When TaCa2N3 (Cmc21) (ISPIN = 1) is calculated with r2SCAN meta-GGA, the mean atomic volume is 16.2 A^3/atom.

When Hg2AgPu5 (I4/mcm) is calculated with r2SCAN meta-GGA, the mean atomic volume is 27.7 A^3/atom.

We ran r2SCAN meta-GGA on Sc2MgO4 (Pnma) and found that its mean atomic volume is 10.9 A^3/atom.

When Zr2GeN4 (Pmma) is calculated with r2SCAN meta-GGA, the mean atomic volume is 12.5 A^3/atom.

When FeRu4Si (P-6m2) is calculated with r2SCAN meta-GGA, the mean atomic volume is 13.2 A^3/atom.

When SnCr2TiZrGe (Pmc21) is calculated with r2SCAN meta-GGA, the mean atomic volume is 17.9 A^3/atom.

When TiFe2Si (Fm-3m) is calculated with r2SCAN meta-GGA, the mean atomic volume is 11.2 A^3/atom.

We ran r2SCAN meta-GGA on IrMg2O4 (C2/m) and found that its mean atomic volume is 10.0 A^3/atom.

When TiCuBiO4 (P3) is calculated with r2SCAN+rVV10, the mean atomic volume is 12.8 A^3/atom.

We ran r2SCAN meta-GGA on Cd2Mg3O5 (P21/m) and found that its mean atomic volume is 10.8 A^3/atom.

When Mo9Sn2Y2Li2O24 (R3m) is calculated with r2SCAN+rVV10, the mean atomic volume is 12.5 A^3/atom.

When CrNiC (Pmn21) is calculated with r2SCAN meta-GGA, the mean atomic volume is 10.2 A^3/atom.